DFT results

Compound; System; Method; Remark; Result
Ge(100)-(2×1), with one OH and one H on each dimer, and every OH on the same side of the row, after replacing 2.3 OH per nm² by F; reaction OH(surface) + 1/2 F2(g) → F(surface) + 1/2 O2(g) + 1/2 H2(g), 1.28 nm² cell; RPBE//r2SCAN+rVV10; r2SCAN+rVV10 missed its lab check on metals; mean ΔE_rxn from zero up to this coverage -0.65 eV
the gas-phase protolysis In(CH3)3 + CH3C(O)OH → In(CH3C(O)O)(CH3)2 + CH4; -; transition-state theory with Eckart tunneling on r2SCAN-D4//ωB97X-D3(BJ); "the same calculation in ωB97M-V missed its lab check on rates; overstated, as the saddle lies below the reactants"; "common logarithm of the high-pressure limiting rate coefficient in cm³ molecule⁻¹ s⁻¹ at 100 °C -9.6; common logarithm of the high-pressure limiting rate coefficient in cm³ molecule⁻¹ s⁻¹ at 200 °C -10.3; common logarithm of the high-pressure limiting rate coefficient in cm³ molecule⁻¹ s⁻¹ at 300 °C -11.1; common logarithm of the high-pressure limiting rate coefficient in cm³ molecule⁻¹ s⁻¹ at 400 °C -11.6"